Compound  Space group  Case  measured  Theory  Result
Sn<sub>3</sub>Se<sub>2</sub>S<sub>4</sub>  P-1  2D sheet, thickness 1 layer  -  HSE06@PBE  ionisation energy 7.0 eV
WN (tungsten mononitride)  P6<sub>3</sub>mc  (10-10) slab, 7.5-Å-thick slab  WN (phase not stated): work function = 5 eV (capacitor top electrode material)  DFT (PBE)  WF 4.3 eV